compound & system & method & remark & result \\
\hline
free pair of neutral nitrogen and titanium atoms & lowest electronic state found, classical scattering by the repulsive part of the potential, by centre-of-mass energy & scalar-relativistic MP2 & not checked against measurements & momentum-transfer cross section (at 100 eV) 1.93 Å²; momentum-transfer cross section (at 300 eV) 1.15 Å²; momentum-transfer cross section (at 1000 eV) 0.526 Å²; momentum-transfer cross section (at 3000 eV) 0.211 Å² \\
amorphous SiO2 with 4.1 OH per 100 Å² of surface & reaction [C5H13O2Si]* + Mo(PhEt)2 → [C5H13O2Si]Mo(PhEt)* + PhEt (Mo(PhEt)2 = bis(ethylbenzene)molybdenum) at a full inhibitor layer of trimethoxy(propyl)silane (bound by Si(nPr)(OMe)3 + H* → SiC5H13O2* + CH4O; 2.8 per nm²), less one molecule per cell,, 1.45 nm² cell, gas at 10 Pa & transition-state theory on HSE06-D3(BJ)//r2SCAN+rVV10 & not checked against measurements; from a constrained structure, not a true saddle; one patch of a glass that a learned potential made; the constraint may raise the top; the slab has a lower form; with estimated vibrations & log10 of the net rate per site in s⁻¹, ignoring competing reactions (150 °C) -26.6; log10 of the net rate per site in s⁻¹, ignoring competing reactions (250 °C) -21.9; log10 of the net rate per site in s⁻¹, ignoring competing reactions (350 °C) -18.7 \\
amorphous Si3N4 with 4.3 NH2 and 4.3 NH per nm² & reaction RuCpEt(CO)2 → RuC9H10O2* (in which the surface's Si-N bond parts; RuCpEt(CO)2 = dicarbonyl(cyclopentadienyl)(ethyl)ruthenium) at a full inhibitor layer of acetylacetone (enol) (bound by Hacac + NH2* → C5H7O2* + NH3; 3.4 per nm²), 1.16 nm² cell & HSE06-D3(BJ)//r2SCAN+rVV10 & not checked against measurements; from a constrained structure, not a true saddle; its edge-sharing tetrahedra may be unusually reactive; one patch of a glass that a learned potential made; the slab has a lower form & transition-state energy (relative to the separated reactants) 5.01 eV; activation barrier (from the adsorbed state) 5.67 eV; shift of the transition-state energy by the inhibitor (inhibited less uninhibited surface, each at its best site) 4.74 eV \\
WCl2(a) → WCl(a) + Cl(a) on the W(110) facet & - & RPBE//rev-vdW-DF2 & this method puts whole depositions too far uphill & reaction energy (each species adsorbed separately) -0.10 eV \\